BaS3 in P21212 by r2SCAN+rVV10 -> first-neighbor distance r(S–S) 2.09 angstrom, minimum Ba–S interatomic distance 3.19 angstrom
C5H9Cl5MoNO2 in P21, (100) facet, outermost layer H, subsurface H, a half-occupied layer of H, 2 C, a half-occupied layer of H, OH and Cl by r2SCAN+rVV10 -> sphere-integrated magnetic moment of the topmost molybdenum atoms 0.37 Bohr magnetons
ordered Hg0.25Cd0.75Se in P-43m, selenium-on-mercury antisite defect by DD-RSH-CAM -> ε(+/2+) − E_v 0.35 eV, E_c − ε(+/2+) 1.09 eV, ε(0/+) − E_v 0.61 eV, E_c − ε(0/+) 0.83 eV
YIn(BO3)2 in R-3, (01-12) facet, outermost layer a half-occupied layer of O, subsurface a half-occupied layer of B2O2, a half-occupied layer of O and YIn, from the bulk band edges by r2SCAN meta-GGA -> ionization energy 7.92 eV
SrZnO2 in Pnma, lithium at the zinc position, in the growth limit that most favours this defect by r2SCAN with HSE06 band edges (remark: further charges may be stable) -> E_f(q = +1, E_F = E_VBM) 1.40 eV, E_f(q = 0, E_F = E_VBM) 1.03 eV, E_f(q = -1, E_F = E_VBM) 1.79 eV
ordered Hf0.5Zr0.5O2 in Cmmm, hafnium–zirconium anti-site defect pair, charge: 0 by r2SCAN meta-GGA -> total energy change on exchanging the positions of two nearby atoms -0.01 eV
Ta3SeCl7 in P3m1 by r2SCAN+rVV10 -> bulk layer spacing d 6.28 angstrom, distance of closest approach between atoms of different layers 3.43 angstrom
HfSe1.852O0.148 in P-3m1, randomly mixed alloy by r2SCAN+rVV10 (remark: The cell didn't keep the structure that is given, since its atoms moved up to 0.9 Å from their sites, so its values are those of a distorted form) -> average length of the hafnium–selenium bonds in this structure 2.67 angstrom, average length of the hafnium–oxygen bonds in this structure 2.11 angstrom
baddeleyite (ZrO2), hydrogen interstitial next to niobium at the zirconium position by HSE06 hybrid DFT -> total magnetisation (charge state +2) 0 Bohr magnetons, total magnetisation (charge state +1) 1 Bohr magnetons, total magnetisation (charge state 0) 0 Bohr magnetons, total magnetisation (charge state -1) 1 Bohr magnetons, total magnetisation (charge state -2) 2 Bohr magnetons
1T-TiS2, gallium at the titanium position, in the growth limit that most favours this defect by r2SCAN+rVV10 with HSE06 band edges (remark: further charges may be stable) -> E_f(q = +1, E_F = E_VBM) 1.72 eV, E_f(q = -1, E_F = E_VBM) 1.41 eV
ordered Mg0.75Zn0.25Se in P-43m, erbium at the zinc position by r2SCAN+rVV10 with HSE06 band edges (remark: 4f levels left out) -> ε(0/+) − E_v 3.20 eV, E_c − ε(0/+) 0.05 eV
Ti3Pt4Bi2Sb2 in I-42m, (001) facet, outermost layer a half-occupied layer of Pt, subsurface Sb, from the bulk band edges by HSE06 hybrid DFT -> ionization energy 4.54 eV
Ba2NiP in Imm2 by r2SCAN+rVV10 -> saturation magnetization 0.081 T, P(E_F) -30 %
β-Ga2O3 in C2/m, Ge on Ga's site next to N on O's site by HSE06 hybrid DFT (remark: the host may rearrange around Ge_Ga–N_O(+3)) -> metastable ε(3+/4+) − E_v 0.15 eV, metastable E_c − ε(3+/4+) 4.03 eV
ZnH2Se2O8 in P21/c, (011) surface, ending in O (out of H2O) over O, Se, 2 H (out of H2O) and 2 O by r2SCAN meta-GGA -> filled surface-state level above E_v 0.39 eV, scalar surface stress ½ Tr f (positive if tensile) 0.4 N/m
MgTe0.378Se0.622 in F-43m, randomly mixed alloy by r2SCAN+rVV10 -> ΔH_f -1.27 eV atom⁻¹